## monoclinic W$_3$ZrSi$_5$ (space group Cm)
MACE-MPA-0 (machine-learned potential) results
atomic volume: 15.0 Å³ per atom

## monoclinic W$_3$MoGeSi$_7$ (space group Pm), (010)-plane biaxial strain: -3%
DFT (PBEsol) results
atomic volume: 12.9 Å³ per atom

## monoclinic Ag$_2$Cu$_3$AuSn$_2$ (space group Pm), (001)-plane biaxial strain: +0.5%
DFT (PBE) results
atomic volume: 17.1 Å³ per atom

## InGa2AlP4 (space group Pm), -2% uniaxial strain along [001]
GFN1-xTB (tight binding) results
atomic volume: 22.7 Å³ per atom